Calculated properties

We ran dielectric-dependent r2SCAN hybrid on r2SCAN geometries on O_As substitutional defect at a 30° Shockley partial with Ga core in gallium arsenide in F-43m (Burgers vector 1/6⟨112⟩, line along ⟨110⟩, glide plane (111), core structure: glide set, with its core atoms paired along the line, one defect per 16.0 Å of line) (remark: the same calculation in r2SCAN missed its lab check in Si; includes the potential of a charged line, which depends on the cell) and found that its Eb to the dislocation (q = +1, Eb > 0 attractive) is 1.00 eV.
We ran PBE0-D3(BJ)/SMD//B3LYP-D4 on aq. HO2⁻ oxidation of Ge(SiH3)3-SiH3 (Ge-Si bond, cluster model for SiGe) (3 more waters included explicitly, 1 mol dm⁻³ etchant, oxidation proceeds stepwise) (remark: this method missed its lab check; the vibrations don't confirm a saddle) and found that its ΔG of TS1 for Si-O bond formation at 25 °C with respect to the separate reactants is 37.6 kJ mol⁻¹.